{"compound": "reaction AlClBr(g) + e⁻ → AlCl⁺(g) + Br⁻(g) + e⁻", "method": "ωB97M-V//ωB97X-D3(BJ)", "remark": "not checked against measurements", "thermochemical reaction threshold ΔE(0 K) [eV]": 8.16}
{"compound": "substitutional iridium on an tungsten site in a-W39Si23N38", "system": "site average", "method": "r²SCAN", "remark": "not checked against measurements; a learned potential made the glass; sites were chosen for an easy hop of the host's atom", "attractive interaction energy with a neighbouring W vacancy (negative if repulsive) [eV]": -0.16, "hopping barrier to a neighbouring vacant W site [eV]": 1.47, "Q − Q_self for the vacancy hop, with W as the self-diffusing atom (barrier difference less binding) [eV]": 0.02}
{"compound": "gaseous TaF5(NHMe2)", "system": "name: (dimethylamine)pentafluorotantalum", "method": "ωB97X-D3(BJ)", "distance from the Ta centre to the nearest ligand F atom [Å]": 1.864, "maximum centre-to-ligand Ta–F distance [Å]": 1.896, "distance between the tantalum and nitrogen atoms [Å]": 2.312, "smallest fluorine–tantalum–fluorine angle [degrees]": 88, "widest angle at tantalum between two Ta–F bonds [degrees]": 164, "smallest F–Ta–N valence angle [degrees]": 79}
{"compound": "polar orthorhombic (Pca21) Hf0.5Zr0.5O2 with Ge on 6.25% of the cation sites", "system": "(001) film at -1% biaxial strain, one quasi-random Hf15Zr15Ge2O64 cell, lowest unconstrained path found for polarization reversal in 32 formula units", "method": "r²SCAN", "remark": "not checked against measurements", "polarisation switching barrier [meV per formula unit]": 18.7}
{"compound": "a-InGaZnO (In:Ga:Zn = 2:1:1)", "system": "O atom (bonded to 3 In at 2.01 to 2.12 Å), pristine, quenched model 1", "method": "r²SCAN", "remark": "such values missed their lab check; a learned potential made the glass", "nuclear quadrupole coupling constant C_Q of ¹⁷O [MHz]": 5.00, "EFG asymmetry parameter η": 0.47}
{"compound": "reaction CN* → C* + N* on Si-terminated TiSi(210) (axes b < c < a)", "method": "r²SCAN+rVV10//rev-vdW-DF2", "remark": "not checked against measurements; the surface itself rearranges", "reaction energy for separately adsorbed reactants and products [eV]": -0.12}
{"compound": "tetragonal (P42/nmc) ZrO2 with Ba on 3.12% of the cation sites and Nb on 6.25% of the cation sites", "system": "stress-free, one quasi-random Zr29Nb2BaO64 cell", "method": "r²SCAN", "remark": "not checked against measurements; the tetragonal cell is distorted, and is tetragonal only on average; the cell is held, and may deform if free", "direction-averaged optical permittivity": 5.10}
{"compound": "Sb in place of one Rh atom 4.0 Å below the Rh(110) surface", "method": "BEEF-vdW on rescaled rev-vdW-DF2 geometries", "remark": "the same calculation in rev-vdW-DF2 missed its lab check on pure metals", "Sb-on-Rh defect formation energy E_f (chemical potentials: gas-phase SbH3 − 3/2 H2 for Sb, elemental solid for Rh) [eV]": -1.93, "energy of the impurity at this site relative to the same kind of site 5.2 Å deep (negative means more stable here) [eV]": -0.06}
{"compound": "the first transition state in the aqueous cleavage of the B-O bond of [B(OH)3-OH]⁻ by HF", "system": "3 further explicit waters, etchant at 1 mol/L, dissociative path; at this point: B-O breaks", "method": "ωB97M-V/SMD//B3LYP-D4", "Wiberg bond index of the B–O bond to the leaving group": 0.32, "central B atomic charge (IAO) [e]": 0.93, "leaving-oxygen IAO charge [e]": -0.71}
{"compound": "Σ27 (552)[1-10] symmetric tilt grain boundary in fcc Ir", "method": "LAK + Landauer transport", "remark": "the same calculation in r2SCAN missed its lab check", "resistance–area product (RA) [fΩ m²]": 0.686, "electron reflection coefficient R (mean) [%]": 57.2, "Landauer conductance per unit cross-sectional area [×10¹⁵ S/m²]": 0.8334}
{"compound": "a-InGaZnO (In:Ga:Zn = 4:2:3)", "system": "In atom (bonded to 6 O at 2.12 to 2.38 Å), pristine, quenched model 2", "method": "r²SCAN", "remark": "such values missed their lab check, which had only other elements; a learned potential made the glass; the sign means little, as η is near 1", "QCC C_Q for In-115 [MHz]": 181, "EFG asymmetry parameter η": 0.90}
{"compound": "(Mg, Sb) co-doped TiO2 in the α-PbO2 structure (1 Mg and 2 Sb on Ti sites per 8 f.u.)", "system": "lowest-energy configuration found, zero stress, space group C2", "method": "HSE06 on r²SCAN+rVV10 geometries", "remark": "not checked against measurements; the α-PbO2-type cell's phonons weren't tested", "calculated band gap Eg [eV]": 3.96}
{"compound": "reaction CuO(Cp)* → Cu(Cp)* + O* on Cu(111)", "method": "rev-vdW-DF2", "remark": "the saddle has no imaginary mode on a rigid slab", "dTS(Cu-O), breaking bond [Å]": 2.66, "q_ads(TS), net Bader charge [e]": -0.94, "zero-point energy correction to the forward activation energy [eV]": 0.00}
{"compound": "Ru (elemental ruthenium)", "space_group": "P63/mmc", "system": "S interstitial at the 1/3⟨11-20⟩{1-100} edge dislocation, b = 1/3⟨11-20⟩, ξ ∥ [0001], gliding on (1-100), periodic images of the defect 8.5 Å apart along the line", "method": "PBEsol", "remark": "the same calculation in r2SCAN missed its lab check in other metals", "defect–dislocation binding energy, positive for attraction [eV]": 5.03}
{"compound": "reaction Al(N(CH3)2)3* → Al(N(CH3)2)2* + N(CH3)2* on Al/Rh-terminated RhAl(110) precovered with 12.4 F per nm²", "system": "1.77 nm² of surface per periodic cell", "method": "optB88-vdW//rev-vdW-DF2", "remark": "the same calculation in rev-vdW-DF2 missed its lab check on clean surfaces' barriers; the layer has a lower arrangement that the search missed; the surface itself rearranges; the layer rearranges into a lower form than its reference; may include a further rebuilding of the surface", "transition-state energy relative to the gas-phase reactant [eV]": -3.00}
{"compound": "layered hexagonal polymorph of AlN (kept unbuckled) containing 8.33% magnesium in its cation sublattice and 8.33% oxygen in its anion sublattice", "system": "no applied stress, one SQS realization with cell contents Al44Mg4N44O4", "method": "LDA", "remark": "not checked against measurements", "unit-cell parameter a [Å]": 3.290, "cell length c [Å]": 4.116}